Calculations on Bi-site Co (Co(Bi)) in Bi2 O6 Sr1 (space group P-31m) (1 of 6 replaced) with r2SCAN+rVV10 yield a net spin moment of the cell of 2 μB and a largest spin moment on one atom of 1.362 μB. Calculations on Ba substituting for Rb (9-fold site) in RbBr4 (space group P1) (1 in 6) with DFT-r2SCAN yield a net spin moment of the cell of 1 μB and a largest spin moment on one atom of 0.272 μB. Calculations on O-site N (N(O)) (4-fold site) in Bi1 Na1 O6 Zr2 (space group R3) (1 of 18 replaced) with DFT-r2SCAN yield a net spin moment of the cell of 1 μB and a largest spin moment on one atom of 0.746 μB. Calculations on a neutral O self-interstitial (O(i)) in As1 Mn1 O1 Zn1 (space group P4/nmm) (32-atom supercell) with WC (remark: doubtful) yield a net spin moment of the cell of 1.284 μB. With optB86b-vdW, we obtain for Te-site Bi (Bi(Te)) (next to 4 Cd) in Cd3 Mg3 Se4 Te2 (space group P3m1) (1 of 8 replaced) (remark: doubtful: the moment doesn't fit the electron count, so bands are partly filled on this k-mesh) a net spin moment of the cell of 0.556 μB and a largest spin moment on one atom of 0.204 μB. With AM05, we obtain for vanadium-site Au (Au(V)) in scheelite LuVO4 (12.5% Au doping) (remark: doubtful: the cell's symmetry or starting geometry may have kept it from a lower structure) a net spin moment of the cell of 2 μB and a largest spin moment on one atom of 0.492 μB. With DFT-r2SCAN, we obtain for O substituting for F in rutile MgF2 (space group P42/mnm) (3.12% O) a net spin moment of the cell of 1 μB and a largest spin moment on one atom of 0.806 μB. With WC, we obtain for N-site S (S(N)) (site 2 of 2) in As1 In6 N2 P3 (space group P3m1) (1 of 8 replaced) (remark: doubtful: the moment doesn't fit the electron count, so bands are partly filled on this k-mesh) a net spin moment of the cell of 0.715 μB and a largest spin moment on one atom of 0.080 μB. With EV93, we obtain for vanadium-site Bi (Bi(V)) (9-fold site) in O7 Sr1 V3 (space group Pmmn) (1 of 12 replaced) a net spin moment of the cell of 10 μB and a largest spin moment on one atom of 0.997 μB. With DFT-r2SCAN, we obtain for a neutral Mg-on-Na antisite (site 3 of 4) in Na4MgSi2Se6 (space group C2) (26-atom cell) a net spin moment of the cell of 1 μB and a largest spin moment on one atom of 0.202 μB. With r2SCAN+D4, we obtain for neutral O at an interstitial site (O(i)) in Ag1 F5 Mg2 (space group Cmcm) (48-atom supercell) a net spin moment of the cell of 2 μB and a largest spin moment on one atom of 1.163 μB. With DFT (LDA), we obtain for a neutral Sc-on-Fe antisite in ScBiFe2O6 (space group Amm2) (30-atom cell) (remark: not the ground state) a net spin moment of the cell of 25 μB and a largest spin moment on one atom of 3.873 μB. Calculations on Nb-site Ge (Ge(Nb)) in ferroelectric LiNbO3 (1 of 8 replaced) with DFT-r2SCAN yield a net spin moment of the cell of 1 μB and a largest spin moment on one atom of 0.248 μB. With r2SCAN+D3(BJ)-ATM, we obtain for Rh substituting for Zn in wurtzite ZnS (space group P63mc) (1 in 18) a net spin moment of the cell of 3 μB and a largest spin moment on one atom of 1.726 μB. Calculations on Ir-site Te (Te(Ir)) in CoSb2-type IrN2 (1 of 16 replaced) with DFT-r2SCAN (remark: doubtful) yield a net spin moment of the cell of 1 μB and a largest spin moment on one atom of 0.221 μB. Calculations on Mg-site Re (Re(Mg)) in C3 Mg2 (space group Pnnm) (12.5% Re doping) with DFT-r2SCAN yield a net spin moment of the cell of 0.937 μB and a largest spin moment on one atom of 0.338 μB. With DFT (LDA), we obtain for a neutral vacancy on the As sublattice (V(As)) (site 2 of 5) in Al5 As5 In1 Sb1 (space group Cm) (36-atom supercell) (remark: doubtful) a net spin moment of the cell of 0.188 μB and a largest spin moment on one atom of 0.009 μB. With DFT-PBEsol, we obtain for Ca-site Y (Y(Ca)) in Ag1 Ca2 F8 La1 (space group I4/mmm) (1 of 4 replaced) (remark: doubtful) a net spin moment of the cell of 0.333 μB and a largest spin moment on one atom of 0.034 μB. With DFT (LDA), we obtain for a neutral Cl self-interstitial (Cl(i)) in Cl6 In1 Ni1 Rb1 (space group P312) (27-atom supercell) a net spin moment of the cell of 5 μB and a largest spin moment on one atom of 1.286 μB. With DFT (LDA), we obtain for Sn substituting for Fe in FeAsO4 (space group C2) (1 in 4) (remark: doubtful: the moment doesn't fit the electron count, so bands are partly filled on this k-mesh) a net spin moment of the cell of 4.68 μB and a largest spin moment on one atom of 3.925 μB. Calculations on Al-site Ge (Ge(Al)) (next to 2 P and 2 Sb) in Al3 P2 Sb1 (space group I-4m2) (1 of 15 replaced) with DFT-PBEsol (remark: doubtful: the moment doesn't fit the electron count, so bands are partly filled on this k-mesh) yield a net spin moment of the cell of 0.630 μB and a largest spin moment on one atom of 0.078 μB. Calculations on Al-site Ni (Ni(Al)) in Al1 Sb1 (1 of 27 replaced) with DFT (LDA) (remark: doubtful: the moment doesn't fit the electron count, so bands are partly filled on this k-mesh) yield a net spin moment of the cell of 1.25 μB and a largest spin moment on one atom of 0.534 μB. Calculations on Cu-site Zn (Zn(Cu)) in Ca1 Cu2 O4 (space group Pmna) (1 of 8 replaced) with DFT-PBEsol yield a net spin moment of the cell of 1 μB and a largest spin moment on one atom of 0.181 μB. Calculations on vanadium-site Sc (Sc(V)) in tetragonal LaVO4 (1 of 6 replaced) with DFT-HSE06 (remark: doubtful) yield a net spin moment of the cell of 2 μB. Calculations on a neutral vacancy on the Cl sublattice (V(Cl)) (site 3 of 3) in Cl3 Cr1 Rb1 (space group C2/c) (40-atom supercell) with DFT-PBEsol (remark: not the ground state) yield a net spin moment of the cell of 33 μB and a largest spin moment on one atom of 3.735 μB. With DFT (LDA), we obtain for S-site N (N(S)) (site 3 of 4) in S8 Sn3 Ti1 (space group P-3m1) (1 of 24 replaced) a net spin moment of the cell of 1 μB and a largest spin moment on one atom of 0.637 μB. Calculations on Cu-site Zr (Zr(Cu)) in stannite-type Cu2CdSiTe4 (1 of 8 replaced) with DFT-r2SCAN (remark: doubtful: the moment doesn't fit the electron count, so bands are partly filled on this k-mesh) yield a net spin moment of the cell of 1.37 μB and a largest spin moment on one atom of 0.787 μB. Calculations on Mn substituting for Zn in zinc-blende ZnSe (space group F-43m) (1 in 16) with DFT-r2SCAN yield a net spin moment of the cell of 5 μB and a largest spin moment on one atom of 4.412 μB. With WC, we obtain for Al-site Pb (Pb(Al)) (site 2 of 3) in Al3 As8 Ga5 (space group R3m) (1 of 9 replaced) (remark: doubtful) a net spin moment of the cell of 0.359 μB and a largest spin moment on one atom of 0.060 μB. Calculations on a neutral Cl self-interstitial (Cl(i)) in Ca1 Cl6 Cs1 Mn1 (space group C2) (27-atom supercell) with r2SCAN+rVV10 yield a net spin moment of the cell of 11 μB and a largest spin moment on one atom of 3.744 μB. With DFT-PBEsol, we obtain for a neutral vacancy on the La sublattice (V(La)) in Ge1 K1 La1 S4 (space group P21) (28-atom supercell) a net spin moment of the cell of 0.999 μB and a largest spin moment on one atom of 0.098 μB. Calculations on Ge substituting for P in PbBiPO5 (space group P-1) (1 in 6) with DFT-r2SCAN yield a net spin moment of the cell of 1 μB and a largest spin moment on one atom of 0.186 μB.